A substitutional Ba impurity at the Al site ($\mathrm{Ba_{Al}}$) in ordered In$_{0.5}$Al$_{0.5}$P [P-4m2, #115] (in the growth that favours it most, with chemical potentials relative to the elements of -2.41 eV for Ba and -1.19 eV for Al) was studied in r2SCAN with HSE06 band edges (remark: not converged with the cell's size; not checked against measurements), where its formation energy with Fermi level at valence band top (charge +2) equals 2.88 eV, its formation energy with Fermi level at valence band top (charge +1) equals 3.06 eV, its formation energy with Fermi level at valence band top (charge -1) equals 3.90 eV and its formation energy with Fermi level in mid gap equals 2.76 eV.
An ordered monolayer of the carboxylic acid C13H23F3O2 (R-COOH → RCOO* + H*, R = 12,12,12-trifluorododecyl, H* on a surface anion) on bare AlN(10-10) was studied in rev-vdW-DF2 (remark: not checked against measurements; a small difference, which magnifies errors), where its reaction energy per added molecule (on going from 2.59 to 3.24 per nm², negative if favourable) equals -5.8 eV and its reaction energy per added molecule (on going from 3.24 to 4.32 per nm², negative if favourable) equals -3.0 eV.
Ca diffusion via vacancies in Ni$_{3}$Si (trinickel silicide) [Pm-3m, #221] (on Ni's site, paired with a vacancy of Ni) was studied in PBEsol on r2SCAN geometries (remark: the same calculation in r2SCAN missed its lab check), where its activation energy of diffusion at a fixed vacancy concentration equals 0.66 eV.
Within r2SCAN+rVV10//rev-vdW-DF2, the reaction Rh(acac)(cod)* → Rh(cyclo[CH2CH2CHCHCH2CHCHCH])(acac)* + H* on Rh(211) precovered with 7.3 CO per nm² (1.78 nm² cell, acac: acetylacetonate, cod: 1,5-cyclooctadiene) (remark: the same calculation in rev-vdW-DF2 missed its lab check on clean surfaces' barriers; the slab's lower magnetic state isn't used; it binds differently on the clean surface) is found to have an energy of the transition state less that on the clean surface, both relative to the gas of 2.48 eV.
Within DD-r2SCAN, a Cl–Y defect pair ($\mathrm{Cl_{O}}$–$\mathrm{Y_{Al}}$) in α-aluminum(III) oxide [R-3c, #167] (in its lowest form at each charge) (remark: the supercell may bias an open shell's anisotropy; not checked against measurements) is found to have a lowest principal value of the elastic dipole (positive if it expands the crystal) (charge +2, Fermi level at the valence band top) of 32.8 eV, a middle principal value of the elastic dipole (positive if it expands the crystal) (charge +2, Fermi level at the valence band top) of 40.3 eV and a highest principal value of the elastic dipole (positive if it expands the crystal) (charge +2, Fermi level at the valence band top) of 54.4 eV.
Within r2SCAN meta-GGA, Br bound to the Al vacancy in Ni$_{2}$Al$_{3}$ [P-3m1, #164] (the lowest of the inequivalent Al sites, Br next to 5 Ni and 3 Al) is found to have a shortest Br-Ni distance of 2.36 Å, a shortest Br-Al distance of 2.79 Å and a distance of Br from the nearest ideal Al site (a vacated one) of 0.18 Å.
A native Lu interstitial ($\mathrm{Lu_{i}}$) in LuSi (lutetium monosilicide) [Cmcm, #63] was studied in RPBE (remark: the same calculation in r2SCAN missed its lab check on diffusion in compounds; its lowest form is Lu on Si's site plus Si interstitial), where its saddle-point energy relative to the unreconstructed defect (along b) equals 1.30 eV.
Within DD-RSH-CAM, a substitutional Pb impurity at the Zn site ($\mathrm{Pb_{Zn}}$) in sphalerite zinc monoselenide (remark: a further charge may be stable) is found to have a highest stable charge of 2 e and a lowest stable charge of 0.00 e.
$\mathrm{Li_{i}}$ migration in W$_{2}$N (ditungsten nitride) [I4$_{1}$/amd, #141] was studied in r2SCAN meta-GGA, where its Bader charge of Li (in the lowest state) equals 0.79 e, its magnetic moment of Li (in the lowest state) equals 0 μB, its relaxation volume (in the lowest state) equals 12.4 Å³, its shortest Li-N distance (in the lowest state) equals 2.07 Å and its shortest Li-W distance (in the lowest state) equals 2.12 Å.
An ordered monolayer of the phosphonic acid C6H6F9O3P (R-PO(OH)2 → RPO3H* + H*, R = 1H,1H,2H,2H-perfluorohexyl, H* on a surface anion) on bare (-111) surface of the monoclinic polymorph of ZrO$_{2}$ (2.25 molecules per nm², 1 per cell) was studied in rev-vdW-DF2 (remark: not checked against measurements; protons moved, so the layer isn't quite the equation's product), where its reaction energy per molecule (from the uncoated surface and the gas, negative if favourable) equals -3.82 eV and its reaction energy per area (from the uncoated surface and the gas, negative if favourable) equals -8.6 eV/nm².
Within HSE06 on r2SCAN geometries, an O atom (neighbours Zn at 1.98 Å (which has 3 O), Zn at 1.99 Å (4 O), Zn at 2.02 Å (4 O), In at 2.30 Å (6 O); 2.33 Å from the defect) at an O vacancy holding one H (charge +1; as H on metal; the missing O was bonded to 4 Zn; nearest metals Zn at 1.9 Å, Zn at 1.9 Å, Zn at 1.9 Å, Zn at 2.2 Å and Ga at 3.4 Å) in amorphous oxide with a metal composition of In:Ga:Zn = 5:1:6 (remark: such values missed their lab check; a learned potential made the glass) is found to have a quadrupole coupling C_Q of ¹⁷O of -2.28 MHz and a field-gradient asymmetry η of 0.59.
A Ba–Ti defect pair ($\mathrm{Ba_{Hf}}$–$\mathrm{Ti_{Hf}}$) in monoclinic hafnium(IV) oxide [P2$_{1}$/c, #14] (charge -1, spin 1/2, about C1 symmetry, nucleus: Hf with 7 O at 2.01 to 2.32 Å, 2.11 Å from the atom with the most spin) was studied in DD-PBE0 on HSE06 geometries (remark: this charge is never the stable one), where its net spin on the atom (in its Voronoi cell) equals -0.003 electrons.
Within transition-state theory on PBEsol with r2SCAN+rVV10's prefactor, a single Au adatom on Mo(110) under 1.5% of biaxial compression (remark: not checked against measurements) is found to have a rate per path of hopping in the easiest direction (25 °C) of 5.9e+07 s⁻¹, a rate per path of hopping in the easiest direction (100 °C) of 3.7e+08 s⁻¹, a rate per path of hopping in the easiest direction (250 °C) of 3e+09 s⁻¹ and a rate per path of hopping in the easiest direction (400 °C) of 9.7e+09 s⁻¹.
Within optB86b-vdW on r2SCAN geometries, Ge at an interstitial site ($\mathrm{Ge_{i}}$) in Ta$_{2}$AlC [P6$_{3}$/mmc, #194] (remark: not checked against measurements) is found to have a solution energy (against bulk Ge) of 2.26 eV.
the first intermediate in the aqueous cleavage of the Ge-Ge bond of GeH3-GeH3 (a cluster model of germanium) by F⁻ with NH4⁺ (3 further explicit waters, etchant at 1 mol/L, its parts already together, direct path with no adduct; at this point: with the bond broken and a new group on the center) was studied in B3LYP-D4/C-PCM, where its Ge-Ge distance (bond to the leaving group) equals 3.556 Å, its Ge-F distance (new bond) equals 1.868 Å and its angle between the new bond and the bond to the leaving group equals 161 degrees.
Ge(111), with one H on each top Ge atom, after adsorbing 0.8 HCl per nm² (1.25 nm² cell) was studied in r2SCAN+rVV10 (remark: a rebuilt layer, which a real surface needn't reach), where its mean Bader charge before the modification (surface Ge bonded to 1 Cl of the added atoms) equals 0.00 e, its mean Bader charge after the modification (surface Ge bonded to 1 Cl of the added atoms) equals 0.47 e, its mean length of the intact back bonds to Ge before the modification (surface Ge bonded to 1 Cl of the added atoms) equals 2.438 Å and its mean length of the intact back bonds to Ge after the modification (surface Ge bonded to 1 Cl of the added atoms) equals 2.477 Å.